{"compound": "Y2NBr3", "space_group": "C2/m", "method": "DFT (r2SCAN)", "mean clamped-ion dielectric constant": 3.906, "mean long-wavelength refractive index": 1.976}
{"compound": "Cd3HgS7Zn3", "space_group": "R3m", "method": "DFT-PBEsol", "remark": "doubtful", "mean clamped-ion dielectric constant": 7.019, "average κ_L at room temperature [W/mK]": 2.782, "lattice thermal conductivity perpendicular to the c axis at room temperature [W/mK]": 3.404, "c-axis phonon thermal conductivity κ_ph at room temperature [W/mK]": 1.540, "isotropic average of the lattice thermal conductivity tensor at room temperature in the absence of isotopic disorder [W/mK]": 2.850, "mean long-wavelength refractive index": 2.649}
{"compound": "gamma-GeMg2O4", "method": "DFT-PBEsol", "mean clamped-ion dielectric constant": 3.443, "mean long-wavelength refractive index": 1.855, "optical birefringence (extraordinary minus ordinary)": 0.000, "expt.": "refractive index 1.768 (spinel, at 589 nm)"}
{"compound": "Br4GeK2", "space_group": "C2/m", "system": "+0.5% (001) biaxial strain", "method": "r²SCAN+D3(BJ)", "mean clamped-ion dielectric constant": 3.708, "mean long-wavelength refractive index": 1.925}
{"compound": "BiCl6CsCu2", "space_group": "R-3", "system": "at p = 1 GPa", "method": "DFT (r2SCAN)", "mean clamped-ion dielectric constant": 3.381, "mean long-wavelength refractive index": 1.839, "optical birefringence (extraordinary minus ordinary)": -0.294}
{"compound": "ordered Ba0.5Sr1.5AuO2I", "space_group": "Cm", "method": "DFT-PBEsol", "mean clamped-ion dielectric constant": 4.293, "mean long-wavelength refractive index": 2.072}
{"compound": "Ca2STe3Th", "space_group": "Amm2", "method": "DFT-PBEsol", "mean clamped-ion dielectric constant": 6.984, "mean long-wavelength refractive index": 2.643}
{"compound": "LiO", "space_group": "P42/mnm", "system": "at p = 3 GPa", "method": "DFT-PBEsol", "mean clamped-ion dielectric constant": 2.647, "mean long-wavelength refractive index": 1.627, "optical birefringence (extraordinary minus ordinary)": -0.150}
{"compound": "MgGa2GeO6", "space_group": "R3", "method": "EV93", "mean clamped-ion dielectric constant": 3.784, "mean long-wavelength refractive index": 1.945, "optical birefringence (extraordinary minus ordinary)": -0.023}
{"compound": "Cl6HfRb2", "space_group": "R-3", "method": "DFT-PBEsol", "mean clamped-ion dielectric constant": 2.991, "mean long-wavelength refractive index": 1.730, "optical birefringence (extraordinary minus ordinary)": 0.000}
{"compound": "Na2TaNbO6", "space_group": "Imm2", "method": "SOGGA", "mean clamped-ion dielectric constant": 5.205, "mean long-wavelength refractive index": 2.281}
{"compound": "Ag2HfO6W", "space_group": "R-3", "method": "AM05", "mean clamped-ion dielectric constant": 7.266, "mean long-wavelength refractive index": 2.696, "optical birefringence (extraordinary minus ordinary)": -0.001}
{"compound": "Na2TlNbO4", "space_group": "I-42m", "system": "-1% biaxial strain in the (001) plane", "method": "DFT-PBEsol", "mean clamped-ion dielectric constant": 3.921, "mean long-wavelength refractive index": 1.980, "optical birefringence (extraordinary minus ordinary)": -0.043}
{"compound": "HfPtRuSb2Ti", "space_group": "Cc", "system": "under uniaxial strain of +1.6% in the [010] direction", "method": "DFT (r2SCAN)", "remark": "doubtful", "mean clamped-ion dielectric constant": 16.85, "mean long-wavelength refractive index": 4.105}
{"compound": "CaClCs2I3", "space_group": "Immm", "method": "DFT (LDA)", "mean clamped-ion dielectric constant": 3.116, "mean long-wavelength refractive index": 1.765}
{"compound": "S3Sc2", "space_group": "C2/m", "system": "-2.25% [010] uniaxial strain, lateral dimensions fixed", "method": "r²SCAN+D3(BJ)-ATM", "mean clamped-ion dielectric constant": 7.277, "mean long-wavelength refractive index": 2.698}